At the DFT (r2SCAN) level, K2Pd(SO4)2 (P-1) shows a formation energy relative to the convex hull of 0.0 meV atom⁻¹, an energy of cohesion of 4.28 eV/atom and a density ρ of 2.89 g cm⁻³.

According to r²SCAN+rVV10, C11H14BrNO3S (P-1) has a formation energy relative to the convex hull of 221 meV atom⁻¹, an energy of cohesion of 4.61 eV/atom and a density ρ of 1.73 g cm⁻³.